First-principles data

According to DFT (PBEsol), the band of the C-C stretch of CH3 bonded to C (mixed with the antisymmetric N-C stretch of CH2 bonded to C and N; rock of CH3 bonded to C; one mode per cell) at the reacting site after the step O-SiMe3* + SiH2(NEt2)2 → O-SiH2(NEt2)* + SiMe3(NEt2) (earlier: SiMe3(NMe2) binds at O-H and loses NMe2 as HNMe2) on SiO<sub>2</sub>(101) (α-cristobalite, 4.9 single silanols/nm²) (cell area 1.6 nm²) (remark: not checked against measurements; the product may have lower forms; rough, from few k-points) has an infrared intensity per cell, sum of the two in-plane polarizations of 19 km/mol.

According to rev-vdW-DF2, the band of the antisymmetric Si-N stretch of N bonded to Hf and two Si (one mode per cell) at the reacting site after the step N-HfCl3* + N2H4 → N-HfCl2(NHNH2)* + HCl (earlier: HfCl4 binds at N-H and loses Cl as HCl) on β-Si3N4(0001) with 6.0 NH2 and 6.0 NH per nm² (1.5 nm² cell) (remark: not checked against measurements; the product may have lower forms) has an integrated IR absorption intensity per cell, polarised along the surface normal of 47 km/mol.

At the rev-vdW-DF2 level, the band of the symmetric Mo-O stretch of O bonded to three Mo (one mode per cell) at the reacting site after the step OMe* → O* + CH3* (earlier: OMe is adsorbed alone) on bare molybdenum (110) substrate (cell area 1.1 nm²) (remark: not checked against measurements; the product may have lower forms) shows an integrated IR absorption intensity per cell, polarised along the surface normal of 3.9 km/mol.

According to r2SCAN+rVV10, the band of the antisymmetric deformation of CH3 bonded to Si (6 modes per cell) at the reacting site after the step O-H* + SiMe3(NMe2) → O-SiMe3* + HNMe2 on hydroxylated α-Al<sub>2</sub>O<sub>3</sub>(1-102) with terminal and bridging OH densities of 4.1 and 4.1 nm⁻² (cell area 1.2 nm²) (remark: not checked against measurements; the product may have lower forms) has an integrated IR absorption intensity per cell, polarised along the surface normal of 6.2 km/mol.

At the rev-vdW-DF2 level, the band of the Si-H stretch of SiH bonded to three Ru (one mode per cell) at the reacting site after the step SiH3* → SiH2* + H* (earlier: SiH4 dissociates at its bond to H) on bare ruthenium (0001) substrate (cell area 1.0 nm²) (remark: not checked against measurements; other bonds also changed, which the equation doesn't show; the product may have lower forms) shows an integrated IR absorption intensity per cell, polarised along the surface normal of 39 km/mol.

According to r2SCAN+rVV10, the band of the bend of SiH bonded to Ge and two Si (2 modes per cell) at the reacting site after the step Ge2H6(g) → Ge2H5* + H* (at the two atoms of one dimer (bare Si and bare Ge)) on clean Si(001)-2×1 (2.4 nm² cell) (remark: not checked against measurements; the product may have lower forms) has an integrated IR absorption intensity per cell, polarised along the surface normal of 0.1 km/mol.

According to r2SCAN+rVV10, the band of the umbrella of CH3 bonded to C (mixed with the wag of CH2 bonded to C and N; 4 modes per cell) at the reacting site after the step Hf(NEtMe)4 → Hf(NEtMe)3* + NEtMe* on bare Ge(100), with buckled dimers (p(2×2)) (1.3 nm² cell) (remark: not checked against measurements; the product may have lower forms) has an integrated IR absorption intensity per cell, polarised along the surface normal of 0.8 km/mol.

According to DFT (PBEsol), the band of the Al-O stretch of OH bonded to Al (mixed with the bend of OH bonded to Al; 3 modes per cell) at the reacting site before the step O-H* + Hf(NMe2)4 → O-Hf(NMe2)3* + HNMe2 on AlN(10-10) surface with each top-layer Al capped by one OH and each top-layer N by one H (cell area 0.9 nm²) (remark: not checked against measurements; rough, from few k-points) has an infrared intensity per cell, sum of the two in-plane polarizations of 180 km/mol.

According to rev-vdW-DF2, the band of the bend of NH bonded to C and Si (the lower in wavenumber of 2 such; one mode per cell) at the reacting site before the step O-SiH2(NHtBu)* + H2O → O-SiH2(OH)* + tBuNH2 (earlier: SiH2(NHtBu)2 binds at O-H and loses NHtBu as tBuNH2) on amorphous InGaZnO4 with 6.9 OH per nm² (1.2 nm² cell) (remark: not checked against measurements; one small patch, and a learned potential made the glass) has an integrated IR absorption intensity per cell, polarised along the surface normal of 0.8 km/mol.

According to r2SCAN+rVV10, the band of the bend of OH bonded to two Hf (the 2nd highest in wavenumber of 5 such; one mode per cell) at the reacting site before the step O-H* + MoO2Cl2 → O-MoO2Cl* + HCl on amorphous HfO2 with 6.7 OH per nm² (1.2 nm² cell) (remark: not checked against measurements; one small patch, and a learned potential made the glass) has an integrated IR absorption intensity per cell, polarised along the surface normal of 21 km/mol.